{"compound": "InAlP2 (P-4m2) with Sn on 6.25% of the In sites (6.8×10²⁰ cm⁻³)", "system": "ordered alloy, periodic array of neutral dopants, at the undoped r2SCAN lattice, no spin-orbit coupling", "method": "r2SCAN", "remark": "not checked against measurements; its carriers are neither clearly free nor bound", "energy of the conduction valley at 0.21 of the way from Γ to Z relative to the band edge (undoped host) [eV]": 0.133, "energy of the conduction valley at R relative to the band edge (undoped host) [eV]": 0.264, "change on doping in the energy of the conduction valley at R relative to the band edge [eV]": -0.121}
{"compound": "InAlP2 (space group P-4m2) in which Mg replaces 6.25% of the Al atoms (6.8×10²⁰ cm⁻³)", "system": "ordered alloy, periodic array of neutral dopants, at the undoped r2SCAN lattice, no spin-orbit coupling", "method": "LAK on r²SCAN geometries", "remark": "not checked against measurements", "energy of the conduction valley at 0.21 of the way from Γ to Z relative to the band edge (undoped host) [eV]": 0.137, "change on doping in the energy of the conduction valley at 0.21 of the way from Γ to Z relative to the band edge [eV]": 0.003, "energy of the conduction valley at R relative to the band edge (undoped host) [eV]": 0.323, "change on doping in the energy of the conduction valley at R relative to the band edge [eV]": -0.018}
{"compound": "InAlP2 (space group P-4m2) in which Zn replaces 6.25% of the In atoms (6.8×10²⁰ cm⁻³)", "system": "ordered alloy, periodic array of neutral dopants, at the undoped r2SCAN lattice, no spin-orbit coupling", "method": "r2SCAN", "remark": "not checked against measurements", "energy of the conduction valley at 0.21 of the way from Γ to Z relative to the band edge (undoped host) [eV]": 0.134, "change on doping in the energy of the conduction valley at 0.21 of the way from Γ to Z relative to the band edge [eV]": -0.010, "energy of the conduction valley at R relative to the band edge (undoped host) [eV]": 0.267, "change on doping in the energy of the conduction valley at R relative to the band edge [eV]": -0.013}